compound; space group; system; method; result; experiment
Ta2LaCsO7; No. 26; -; DFT-HSE06; volume 15.8 Å³ per atom; -
L21 ZrFe2Si; -; -; DFT-r2SCAN; volume 12.8 Å³ per atom; -
Ga5Zn4CsSe12(1-10) surface; No. 1; -; r²SCAN+rVV10; surface energy 0.59 J/m²; -
AlW6N9; P63/mcm; -; DFT-r2SCAN; formation energy -0.60 eV per atom; -
rock salt magnesium oxide; -; -; HSE06 with spin-orbit coupling where it matters, over all directions; electron effective mass 0.36 electron masses; -
ZnSO4 (zinc sulfate); No. 216; -; DFT-r2SCAN; "density 2.27 g/cm³; energy above competing phases 96 meV/atom"; ZnSO4 (zinkosite, Pnma): density 3.883 g/cm³ (298 K)
V2Mo3O12; Pbcn; -; r²SCAN+U; "largest atomic moment 1.46 μB; magnetisation 0.00 T; lead of parallel spins over the best other order -4 meV per magnetic atom"; -
ZnAlCrO4; P4122; -; DFT-r2SCAN; "density 5.02 g/cm³; energy above competing phases 1 meV/atom; cohesive energy 5.43 eV/atom"; -
Hf2In2N; R-3m; -; DFT-r2SCAN; volume 18.6 Å³ per atom; -
Ag31N16S8O16I; No. 1; -; r²SCANh; formation energy -0.03 eV per atom; -
Zr4ON3; Pm-3m; (100) surface; DFT-r2SCAN; surface energy 1.48 J/m²; -
Pd3AuBi2Sb6; R-3; (10-11) surface; RPBE; "adsorption energy of O by RPBE 1.11 eV; adsorption energy of OH by RPBE 0.37 eV; adsorption energy of O less that of OH by RPBE 0.74 eV"; -
YCsO2; No. 194; -; DFT-HSE06; calculated band gap 4.22 eV; -
GaIn6GdSe20(100) surface; No. 4; -; DFT-r2SCAN; surface energy 0.11 J/m²; -
cubic barium stannate; -; -; DFT-r2SCAN; magnetic moment 0.00 μB per atom; -
NaLi2BO3; P21/m; -; DFT-r2SCAN; "density 2.37 g/cm³; cohesive energy 5.01 eV/atom"; NaLi2BO3 (P21/c): density 2.28 g/cm³ (single crystal, directly measured density)